Q: What does r2SCAN meta-GGA give for BeGa$_2$SiN$_4$(0 1 0) (space group No. 7) (remark: may be polar)?
A: The surface energy is 2.54 J/m².

Q: What does r²SCAN+rVV10 give for Tl$_4$SiCS$_6$(1 0 0) (space group No. 2)?
A: The surface energy is 0.23 J/m².